Simulation summary

formula  case  method  remark  activation free energy at 25 °C (largest rise from the reactants or any earlier minimum) [kJ mol⁻¹]  log10 of the Eyring rate constant per bond (s⁻¹) at 25 °C and 1 M etchant
the aqueous cleavage of the Ge-Ge bond of GeH3-GeH3 (a cluster model of germanium) by water (helped by H3PO4)  3 further explicit waters, etchant at 1 mol/L, direct path with no adduct  PBE0-D3(BJ)/SMD//B3LYP-D4  this method missed its lab check; ωB97M-V's barriers for Ge and SiGe are far above those from measured etch rates  171.3  -17.2